Simulation summary

NiZn2Si2 in C2/m by r2SCAN → imaginary part of the interband dielectric function at 0.5 eV 39, imaginary part of the interband dielectric function at 0.75 eV 24, imaginary part of the interband dielectric function at 1 eV 22, imaginary part of the interband dielectric function at 1.25 eV 24, imaginary part of the interband dielectric function at 1.5 eV 25, imaginary part of the interband dielectric function at 2 eV 31
CdRh2Gd2 in Immm by r2SCAN → imaginary part of the interband dielectric function at 0.5 eV 45, imaginary part of the interband dielectric function at 0.75 eV 42, imaginary part of the interband dielectric function at 1 eV 28, imaginary part of the interband dielectric function at 1.25 eV 21, imaginary part of the interband dielectric function at 1.5 eV 19, imaginary part of the interband dielectric function at 2 eV 16